Calculated properties

compound & space group & case & theory & remark & result \\
\hline
an uncharged 180° domain wall in an SnS-type monolayer of SnSe & - & at +4% strain along the armchair axis with the other axis held, started between two rows, two walls per 10 cells & r²SCAN+rVV10 & not checked against measurements; the wall may be at a saddle, and functionals differ widely & wall line energy γ_DW (negative values indicate a preference for stripes) 73.98 meV/Å; wall width (from the steepest gradient between rows) 4.1 Å; maximum polar displacement between domain walls normalized to the single-domain value 1.01 \\
orthorhombic Hf0.5Zr0.5O2 between W(001) electrodes with 6.0 more O per nm² & - & Cl on O's site (1.5 Å into the orthorhombic Hf0.5Zr0.5O2 from the electrode's outer plane that the polarization points towards; nearest its centre are Cl at 0.0 Å, W at 2.4 Å and Zr at 2.5 Å) in a stack & PBEsol on r²SCAN geometries & atoms' shifts narrowly missed their lab check; one small model of the interface; the stack has a lower, rebuilt form; includes a wider rearrangement of the stack & initial-state shift in the 1s binding energy of one oxygen atom caused by the defect centered 2.9 Å away -0.12 eV; initial-state shift in the 3d binding energy of one zirconium atom caused by the defect centered 3.2 Å away 0.38 eV; initial-state shift in the 4f binding energy of one tungsten atom caused by the defect centered 3.3 Å away 0.27 eV; defect-induced O 1s XPS binding energy shift in the initial-state approximation for the one atom of the lower-valued of 2 types located 3.4 Å from the center of the defect 0.05 eV; change in O 1s binding energy on introducing the defect (initial-state model, single atom, higher in value of 2 kinds of site 3.4 Å from the defect centre) 0.27 eV; initial-state shift in the 4f binding energy of one tungsten atom caused by the defect centered 3.4 Å away 0.29 eV \\
non-crystalline SiCN hydrogenated to 39 at.% H (cell formula Si₃₆N₂₂C₂₈H₅₄) & - & reaction Si-CH3 + HCl → Si-Cl + CH4 of one molecule with one Si-CH3 bond, at a representative 1.87 Å Si–C bond, with the attacked Si coordinated by 4 C, and the leaving C by 3 H and 1 Si at 111°, 111° and 112° to that bond & r²SCAN on r²SCAN+rVV10 geometries & the same calculation in r2SCAN+rVV10 missed its lab check on reaction energies; the glass is a bond-switching model & overall reaction energy from the separated molecule and glass to the reacted glass and gaseous by-product (negative if exothermic) -1.33 eV \\
cubic IrAl & Pm-3m, cubic & chemical (antisite) disorder, long-range order parameter S = 0.91, with 1 fully ordered and 0 fully disordered, static lattice, directionally averaged & PBEsol + Kubo-Greenwood & not checked against measurements; over 15% unsure, as the sampled cells differ; spin-orbit coupling, which is left out, would probably raise it; a cell changed shape, which a film might not allow & electrical resistivity in the T → 0 limit 175 micro-ohm cm \\
otherwise hydrogen-terminated Ge(001) 2x1 surface & - & reaction PH2C(CH3)3(g) → PHC(CH3)3* + H* (dissociative adsorption) at the two atoms of one dimer (bare Ge and bare Ge), 2.56 nm² surface cell & transition-state theory on HSE06-D3(BJ)//r²SCAN+rVV10 & r2SCAN+rVV10 missed its lab check on barriers & log10 k (s⁻¹) for barrier crossing from the adsorbed state, 300 °C 5.5; log10 k (s⁻¹) for barrier crossing from the adsorbed state, 400 °C 6.6; log10 k (s⁻¹) for barrier crossing from the adsorbed state, 500 °C 7.4 \\
amorphous In-Ga-Zn oxide (In:Ga:Zn = 4:2:3) & - & O atom (bonded to 3 In and 1 Zn at 1.94 to 2.27 Å), defect-free, quenched sample 5 & r²SCAN with semicore states & such values missed their lab check; a learned potential made the glass & ¹⁷O quadrupolar coupling constant C_Q -1.82 MHz \\
Ru(0001), with a quarter layer of O in hcp hollows (2×2) & - & surface Ru atom (bonded to H, O and 9 Ru; 1.1 Å below the adsorbate-free surface's top heavy atom; one of 2 alike) beside adsorbed atomic H, coverage 0.99 per nm² & PBEsol ΔSCF on r²SCAN+rVV10 geometries & - & binding energy of the Ru 3d5/2 photoemission line (zero at the Fermi level, calibrated using one measured line) 280.05 eV; ΔBE(Ru 3d5/2) vs. the substrate peak 0.06 eV \\
Ce-doped polar orthorhombic Hf₀.₅Zr₀.₅O₂ (Pca2₁) with Ce on 12.5% of cation sites & - & unstressed, disorder represented by a single Hf₁₄Zr₁₄Ce₄O₆₄ quasirandom cell & r2SCAN meta-GGA & - & a-axis lattice constant 5.305 angstrom; b 5.105 angstrom; c 5.137 angstrom \\
splitting of Mo(CH₂CHCH₂)(CO)₂* into co-products Mo(CO)₂* and CH₂CHCH₂* on the (110) face of molybdenum & - & - & optB88-vdW//rev-vdW-DF2 & the same calculation in rev-vdW-DF2 missed its lab check; the barrier may be too low, as DFT didn't follow the whole path & forward activation barrier from the adsorbed reactant 0.67 eV \\
(110)-oriented CoSi₂ (calcium fluoride structure) with adsorbed hydrogen at one atom per surface cell & - & lateral cell area of 120 Å² & LAK + Boltzmann transport & the same calculation in r2SCAN missed its lab check on pure metals; the bare face reconstructs in this cell & surface diffuseness 1 − p (0 = fully specular) 0.476; surface-scattering contribution to the resistivity–thickness product per surface, thick-film limit, averaged over current directions 8.37 μΩ cm nm; excess resistivity × film thickness per surface, thick-film limit, for current flow along [1-10] 6.60 μΩ cm nm; excess resistivity × film thickness per surface, thick-film limit, for current flow along [001] 10.20 μΩ cm nm; diffuse electron scattering cross section per defect 21.6 Å²; Δ(ρd) at 1 defect/nm², relative to the clean surface 3.79 μΩ cm nm \\
gaseous IrCp(C2H4)2 & - & name: (cyclopentadienyl)bis(ethylene)iridium & r²SCAN-D4//ωB97X-D3(BJ) & not checked against measurements & vertical IP 7.41 eV; IE_ad 6.95 eV \\
a-InZnO (In:Zn = 1:1) & - & Zn atom (bonded to 4 O; 2.52 Å from the defect) at interstitial H (charge -1; as a hydroxyl; nearest metals Zn at 2.5 Å, Zn at 2.5 Å, Zn at 2.6 Å, In at 2.6 Å and In at 2.6 Å) & r2SCAN meta-GGA & not checked against measurements; a learned potential made the glass; metals trap two of the electrons, and in HSE06 such forms are almost never as stable as charge +1; without the cell's charged background, about 0.2 eV higher per unit of positive charge; with the core hole its sign may differ & initial-state Zn 1s binding energy relative to the average for zinc in the defect-free film -0.19 eV; ΔE_B(Zn 1s, initial state) with respect to the same site in the defect-free cell -0.02 eV \\